reactant complex of the gas-phase abstraction Sc(Me-amd)Cp2 + CH3 → Sc(CH3NC(CH2)NCH3)Cp2 + CH4, doublet; Me-amd: N,N'-dimethylacetamidinate by PW6B95-D3(BJ)//ωB97X-D3(BJ) (remark: not checked against measurements) -> enthalpy relative to the separated reactants at 298 K -6.6 kJ mol⁻¹
2H-aluminum nitride, nitrogen self-interstitial complexed with an yttrium dopant on an aluminum site, charge +2, spin 1/2, about C1 symmetry, nucleus: Al with 4 N at 1.83 to 2.00 Å, 2.49 Å from the atom with the most spin by DFT-HSE06 (remark: the isotropic part lacks core polarization) -> smallest-magnitude principal value of the ²⁷Al hyperfine tensor 15.6 MHz, intermediate-magnitude principal value of the ²⁷Al hyperfine tensor 16.1 MHz, ²⁷Al principal hyperfine constant A_ii (largest in magnitude) 29.6 MHz
RuTi (Pm-3m), Zr on Ru's site by DFT-r2SCAN -> q_Bader(Zr) 0.56 e, local magnetic moment on Zr 0.54 μ_B, relaxation volume 8.3 Å^3, shortest Zr-Ti interatomic distance 2.72 angstrom, shortest Zr-Ru interatomic distance 3.10 angstrom
inward oxygen diffusion at WSi2(112) (tetragonal phase, Si-terminated), O coverage 4.8 nm⁻² (4 per cell), least strongly bound atom, lowest-energy subsurface site at depth ≤ 2.15 Å → lowest-energy site at depth 2.15–4.3 Å, others stay on the surface by RPBE on rescaled rev-vdW-DF2 geometries (remark: not checked against measurements; a lower route may have been missed) -> overall activation energy (no ZPE) 2.52 eV
vapor-phase reaction of the amidinate Rh(Me-amd)(CO)2 with PH3 yielding RhH(Me-amd)(PH2)(CO)2, Me-amd: N,N'-dimethylacetamidinate by ωB97M-V//ωB97X-D3(BJ) (remark: this method missed its lab check on activation energies) -> 298 K activation enthalpy for the singlet channel measured from the separated-reactant asymptote 64.1 kJ mol⁻¹
bare NiAl(110), ordered monolayer of the phosphonic acid C8H19O3P (R-PO(OH)2 → RPO3* + H2, R = octyl), 3.46 molecules per nm², 2 per cell by rev-vdW-DF2 (remark: not checked against measurements; the molecules pull a cation off the surface, and may etch it) -> reaction energy per molecule relative to the uncoated surface and gas-phase molecules (negative = favorable) -3.42 eV, area-normalized reaction energy with respect to the uncoated substrate and the vapor (negative values favorable) -11.8 eV/nm²
amorphous In-Ga-O with In:Ga = 3:1, O atom (bonded to 3 In and 1 Ga; 3.46 Å from the defect) at interstitial H (charge -1; as H on metal; nearest metals In at 1.9 Å, In at 1.9 Å, In at 2.4 Å, In at 3.1 Å and In at 3.2 Å) by LAK on r2SCAN geometries (remark: such values missed their lab check; a learned potential made the glass; usually not the lowest form at this charge; the sign means little, as η is near 1) -> ¹⁷O C_Q 0.88 MHz
Al(CH2CHCH2)(CH3)* dissociation to Al(CH3)* + CH2CHCH2* on Ni2Al3(10-11)-Al by harmonic transition-state theory on optB88-vdW//rev-vdW-DF2 (remark: the same calculation in rev-vdW-DF2 missed its lab check on barriers) -> base-10 logarithm of the forward reaction rate constant in s⁻¹ at 200 °C 10.2, base-10 logarithm of the forward reaction rate constant in s⁻¹ at 300 °C 10.6, base-10 logarithm of the forward reaction rate constant in s⁻¹ at 400 °C 11.0, log10(k_rev/s⁻¹) at 300 °C, per site at unit coverages 4.1
pristine AlAs(110), reaction GeH4(g) → GeH3* + H* (dissociative adsorption; GeH3 goes to the Al atom and H to the As atom) at two bonded surface atoms (bare Al and bare As), computational cell spanning 1.36 nm^2 by RPBE//r2SCAN+rVV10 (remark: not checked against measurements) -> E_ads before reaction (negative = bound) 0.02 eV, reaction energy ΔE (separated reactants → product) 0.49 eV, energy of reaction from the separated reactants to the product, minimized over the sites tried -0.16 eV
amorphous mixed oxide of indium, gallium and zinc in the atomic proportions 2:1:2, Ga atom (bonded to 3 O and 1 H; to 4 O without the defect; 1.54 Å from the defect) at an O vacancy holding one H (charge -1; as H on metal; the missing O was bonded to 1 In, 1 Ga and 1 Zn; nearest metals Ga at 1.5 Å, Zn at 1.9 Å, In at 2.0 Å, Zn at 3.4 Å and Zn at 3.7 Å) by DFT-r2SCAN (remark: such values missed their lab check; a learned potential made the glass; it may ionize in a larger cell; metals trap two of the electrons, and in HSE06 such forms are almost never as stable as charge +1) -> quadrupole interaction constant C_Q of the ⁷¹Ga nucleus -10.9 MHz, η_Q 0.12
amorphous In-Ga-Zn oxide (In:Ga:Zn = 2:1:3), O atom (bonded to 1 In, 1 Ga and 1 Zn; 3.10 Å from the defect) at an O vacancy holding one H (charge -1; as H on metal; the missing O was bonded to 1 In, 1 Ga and 1 Zn; nearest metals Zn at 1.7 Å, Ga at 1.7 Å, In at 2.3 Å, In at 2.8 Å and Zn at 3.2 Å) by DFT-r2SCAN (remark: such values missed their lab check; a learned potential made the glass; it may ionize in a larger cell; metals trap two of the electrons, and in HSE06 such forms are almost never as stable as charge +1; the sign means little, as η is near 1) -> ¹⁷O C_Q 5.64 MHz, η_Q 0.94
molybdenum mononitride (#62), vacancy-mediated potassium diffusion, Mo-site substitution plus Mo vacancy, b < c < a cell convention by DFT-r2SCAN (remark: this method missed its lab check; the perfect host can distort, which makes this less sure; a structure wasn't relaxed in its final electronic state) -> activation energy of diffusion at a fixed vacancy concentration 1.94 eV
4H-SiC (P63mc), interstitial C next to interstitial C, in its lowest form at each charge by DFT-HSE06 (remark: not checked against measurements) -> lowest principal elastic dipole moment at charge +2 and E_F = E_v (positive sign: defect expands the lattice) 6.2 eV, middle eigenvalue of the elastic dipole tensor, charge state +2, E_F at the valence band maximum (positive for lattice expansion) 21.7 eV, largest elastic dipole eigenvalue at charge +2, Fermi energy at the valence-band maximum (positive if the lattice expands) 56.2 eV
monoclinic zirconia (#14), nitrogen dopant on an oxygen site complexed with a calcium dopant on a zirconium site, charge +3, at a 3-fold site of O, C1 symmetry, local vibrational mode: the 3rd highest of 3 by RPBE at r2SCAN's lattice (remark: its lab check passed, but had no case like this; the structure may be metastable in r2SCAN) -> mode frequency (harmonic) 865 cm⁻¹
amorphous In-Zn-O with In:Zn = 5:1, Zn atom (bonded to 5 O; 3.54 Å from the defect) at interstitial H (charge -1; as H on metal; nearest metals In at 1.9 Å, In at 1.9 Å, In at 3.2 Å, In at 3.2 Å and In at 3.5 Å) by DFT-r2SCAN (remark: such values missed their lab check; a learned potential made the glass; usually not the lowest form at this charge; includes a lasting rearrangement of the glass) -> zinc-67 quadrupolar coupling C_Q -24.7 MHz, η_Q 0.68
Ga7AlAs8 (#216), rhodium dopant on an aluminum site, ordered alloy by G₀W₀@r2SCAN + r2SCAN relaxation energies (remark: spin-orbit coupling matters here, and is left out; less sure for a partly filled d or f shell; a lower state may be missing; a doubtful quasiparticle; not converged with the cell's size; not checked against measurements) -> (0/-) charge transition level above the VBM 1.02 eV